Calculated properties

formula & case & theory & remark & thermodynamic transition level ε(+2/+1) relative to the valence band maximum of amorphous In$_{3}$GaZn$_{2}$O$_{8}$ [eV] \\
\hline
V_O–N complex near the a-HfO$_{2}$/a-In$_{3}$GaZn$_{2}$O$_{8}$ interface & depth in a-In$_{3}$GaZn$_{2}$O$_{8}$ = 6.4 Å, relative to interface 1 & HSE06 & one site in one model; one charge is only metastable; the glass itself may hold the carrier; includes a wider rearrangement of the stack; this method missed its lab check & 2.42 \\